formula	symmetry	theory	interband ε2 (0.5 eV)	interband ε2 (0.75 eV)	interband ε2 (1 eV)	interband ε2 (1.25 eV)	interband ε2 (1.5 eV)	interband ε2 (2 eV)
WNi9Ge2 (tungsten nickel germanide)	P4/mmm	r2SCAN	40	49	51	54	53	27